Calculated properties

formula	space group	case	theory	remark	net spin within the atom's Voronoi cell [electrons]
4H-SiC	P63mc	Al on Si's site next to interstitial H, 4H polytype, charge -1, spin 1/2, on the quasi-cubic site of Si, about Cs symmetry, nucleus: Si with 4 C at 1.88 to 1.89 Å, 3.98 Å from the atom with the most spin	r2SCAN on HSE06 geometries	this charge is never the stable one	0.016